Simulation summary

Compound; Symmetry; System; Functional; Remark; Result
AgAl7; R-3m; In substituting for Al (site 1 of 4), 1 in 28; HSEsol; -; DOS near EF (about ±0.4 eV) 0.317 states/eV per atom
TiRu3RhAl3; P4mm, No. 99; Hf-for-Ti substitution, 1 of 4 replaced; HISS; -; DOS near EF (about ±0.4 eV) 0.280 states/eV per atom
MgY2Sc; P4mm, No. 99; neutral vacant Y site (next to 4 Sc and 8 Y), calculated in a cell of 32 atoms; HISS; -; DOS near EF (about ±0.4 eV) 1.011 states/eV per atom
1T-VS2; P-3m1; Sn substituting for S, 1 in 18; r2SCAN; -; "DOS near EF (about ±0.4 eV) 0.419 states/eV per atom; spin polarisation of the electronic states near the Fermi level 81.43 %; cell spin magnetic moment 12.98 μB; largest local magnetic moment (spin contribution) 1.439 μB"
Nb3C2; R-3c, No. 167; neutral vacant Nb site, calculated in a cell of 40 atoms; HISS; -; DOS near EF (about ±0.4 eV) 0.302 states/eV per atom
Y2PtPd3In2; P3m1, No. 156; Ge-for-In substitution (next to 6 Pd), 1 of 8 replaced; PBEsol; -; DOS near EF (about ±0.4 eV) 0.538 states/eV per atom
Mg2Pt5Cu; I4/mmm, No. 139; neutral Cu on the Mg site, calculated in a cell of 32 atoms; r2SCAN; -; DOS near EF (about ±0.4 eV) 0.580 states/eV per atom
Cu3AsS4; P-43m, No. 215; -; PBEsol+D3(BJ); doubtful: the average over energy may be far from the value at the Fermi level itself, and can even change the other way; DOS near EF (about ±0.4 eV) 0.384 states/eV per atom
TaCo2; Fd-3m, No. 227; Cr-for-Co substitution, 1 of 16 replaced; HSE06; -; "DOS near EF (about ±0.4 eV) 0.543 states/eV per atom; spin polarisation of the electronic states near the Fermi level 31.90 %"
Y4AuGaO; P2_1/m, No. 11; neutral Ga on the Y site (next to 1 O), calculated in a cell of 28 atoms; HSE06; -; DOS near EF (about ±0.4 eV) 0.333 states/eV per atom
AlB2-type CrB2; -; Al-for-Cr substitution, 12.5% Al doping; HSE12s; -; "DOS near EF (about ±0.4 eV) 0.158 states/eV per atom; spin polarisation of the electronic states near the Fermi level 9.36 %; cell spin magnetic moment 16.45 μB; largest local magnetic moment (spin contribution) 2.605 μB"
TaWMoN3; P3; Ru substituting for Mo, 1 in 6; HSE06; -; DOS near EF (about ±0.4 eV) 0.402 states/eV per atom
Y3NiIn3Si2; P31m, No. 157; -; PBEsol; -; DOS near EF (about ±0.4 eV) 0.471 states/eV per atom
Ga4PBiSb2; P-42m, No. 111; -; PBEsol; -; "DOS near EF (about ±0.4 eV) 0.079 states/eV per atom; G_Hill 30.73 GPa; E_VRH 77.58 GPa; frequency of the highest optical mode at Γ in the computed cell 300.8 cm⁻¹; formation energy referenced to the P-43m phases of Ga4PBi3 and Ga4PSb3 4.529 meV per atom; VRH Poisson's ratio 0.262"
TaMoS3Te; Pm, No. 6; N-for-S substitution (site 1 of 6), 1 of 12 replaced; r2SCAN; -; DOS near EF (about ±0.4 eV) 0.381 states/eV per atom
Sr2Ir3PtGa4; P-4m2; neutral Pt interstitial, 30-atom cell; r²SCAN+D3(BJ); -; DOS near EF (about ±0.4 eV) 0.347 states/eV per atom
La2PdNi3As4; P-4m2, No. 115; neutral As on the Ni site (4-fold site), calculated in a cell of 30 atoms; r²SCAN+rVV10; -; DOS near EF (about ±0.4 eV) 0.402 states/eV per atom
Ba2ScSnO6; Fm-3m, No. 225; neutral Sn interstitial, calculated in a cell of 30 atoms; r²SCAN+SOC; -; DOS near EF (about ±0.4 eV) 0.059 states/eV per atom
YTaGe; I4/mmm, No. 139; Nb-for-Ta substitution, 1 of 10 replaced; r2SCAN; -; DOS near EF (about ±0.4 eV) 0.813 states/eV per atom
Zr5Ru; P4/mmm; Hf substituting for Zr (site 3 of 3), 1 in 20; HSE06; -; DOS near EF (about ±0.4 eV) 0.846 states/eV per atom
Co8PdS8; I4/mmm; Ni substituting for Co, 1 in 16; BEEF-vdW; -; DOS near EF (about ±0.4 eV) 0.542 states/eV per atom
Ti4Ir4SiGe3; Pm; -; r²SCAN+D3(BJ); -; DOS near EF (about ±0.4 eV) 0.630 states/eV per atom
ZrPtSe2Te2; P-3m1, No. 164; vanadium-for-Pt substitution, 1 of 4 replaced; PBEsol; -; "DOS near EF (about ±0.4 eV) 0.395 states/eV per atom; cell spin magnetic moment 0.000 μB; largest local magnetic moment (spin contribution) 0.000 μB"
ordered Ta0.25Nb0.75Zn3; P-6m2, No. 187; -; PBEsol; -; "DOS near EF (about ±0.4 eV) 0.549 states/eV per atom; frequency of the highest optical mode at Γ in the computed cell 234.8 cm⁻¹"
NbPt12Al3; P4/mmm, No. 123; neutral Pt on the Al site (site 2 of 2), calculated in a cell of 32 atoms; r²SCAN+SOC; -; DOS near EF (about ±0.4 eV) 0.581 states/eV per atom
Mg2NiAg; Fm-3m, No. 225; -; r²SCAN+rVV10; -; DOS near EF (about ±0.4 eV) 0.406 states/eV per atom
Au2AgSn; P4/mmm, No. 123; Cd-for-Ag substitution, 1 of 8 replaced; PBEsol; -; DOS near EF (about ±0.4 eV) 0.285 states/eV per atom
Sr2IrRhO8; C2; -; PBEsol; -; "DOS near EF (about ±0.4 eV) 0.776 states/eV per atom; formation energy referenced to the C2/c phases of SrIrO4 and SrRhO4 -10.23 meV per atom"
SrCa2YPd; P4/mmm; neutral Ca vacancy (site 2 of 2), 30-atom cell; r²SCAN+SOC; -; DOS near EF (about ±0.4 eV) 0.897 states/eV per atom
Y2Sc2O; P4/mmm, No. 123; Lu-for-Sc substitution (12-fold site), 1 of 12 replaced; PBEsol; -; DOS near EF (about ±0.4 eV) 1.089 states/eV per atom
Ti6IrCu; Pm-3, No. 200; -; PBEsol; -; DOS near EF (about ±0.4 eV) 1.301 states/eV per atom
TiMoAlN; P6_3mc, No. 186; Sb-for-Mo substitution, 1 of 8 replaced; mBEEF; -; DOS near EF (about ±0.4 eV) 0.599 states/eV per atom